Calculated properties

compound & case & method & remark & nuclear quadrupole coupling constant C_Q of ¹⁷O [MHz] & η_Q \\
\hline
amorphous 1:1:4 indium-gallium-zinc oxide & O atom (bonded to 3 In and 1 Zn; to 3 In and 2 Zn without the defect; 3.23 Å from the defect) at an O vacancy holding two H (charge +2; as one H on metal and a hydroxyl; the missing O was bonded to 1 In and 3 Zn; nearest metals Zn at 1.9 Å, Zn at 2.0 Å, Zn at 2.4 Å, In at 2.6 Å and Ga at 3.1 Å) & DFT-r2SCAN & such values missed their lab check; a learned potential made the glass & -0.82 & 0.24 \\